Calculated properties

Compound; Symmetry; Case; Method; Result
FePI; No. 31; +1% uniaxial strain along [010]; DFT (PBEsol); "lattice parameter a 3.529 Å; cell length c 5.854 Å; crystal density 6.663 g/cc; mean nearest-neighbor separation 2.355 Å; average lateral strain -0.237 %"
Ga6AlN7; No. 12; -; SevenNet-l3i5 (machine-learned potential); K0 217 GPa